Computed values

Formula; Symmetry; Case; measured; Method; Result
ordered CaSn0.5Ge0.5Se2; P2/m, #10; biaxially strained by -2.25% in the (001) plane; -; GGA-PBEsol; computed smallest direct gap 0.954 eV
RbMg4P2As; P4/mmm, #123; uniaxially strained by +3.6% along [100]; -; HSE; "computed smallest direct gap 2.033 eV; strain energy Es 8.509 meV/atom; axial stress under uniaxial loading (tensile positive) 2.971 GPa"
calcium dioxide; Cmcm, #63; -; -; HSE; computed smallest direct gap 5.049 eV
C40 chromium disilicide; P6222, #180; biaxially strained by -1% in the (0001) plane; unstrained CrSi2 (P6222): smallest direct gap = 0.67 eV (optical absorption); DD-r2SCANH; computed smallest direct gap 1.104 eV